Crystal, Case, Method, Shortest bond from adsorbate Ru to surface Ru [angstrom], "Shortest C-Ru distance (adsorbate C, surface Ru) [angstrom]", "Shortest N-Ru distance (adsorbate N, surface Ru) [angstrom]", Longest C-C bond length in the adsorbate [angstrom], Longest Ru–N bond in the adsorbed species [angstrom], Longest C–N bond in the adsorbed species [angstrom]
Ru(CH3NC(CH2)NCH3)(Me-amd) adsorbed on Ru(10-11), "Me-amd: N,N'-dimethylacetamidinate", rev-vdW-DF2, 2.58, 2.20, 2.04, 1.51, 2.08, 1.48